Calculated properties

crystal	system	method	remark	O 1s BE shift (initial state only) vs. mean O BE of the defect-free film [eV]	initial-state ΔBE(O 1s) vs. the same atom without the defect [eV]
amorphous InGaZnO4	O atom (bonded to 2 In and 1 Ga; 3.77 Å from the defect) at interstitial H (charge -1; as H on metal; nearest metals In at 1.7 Å, Ga at 1.9 Å, Ga at 2.9 Å, In at 3.4 Å and In at 3.5 Å)	DFT (r2SCAN)	not checked against measurements; a learned potential made the glass; usually not the lowest form at this charge; without the cell's charged background, about 0.2 eV higher per unit of positive charge; with the core hole its sign may differ	0.11	-0.06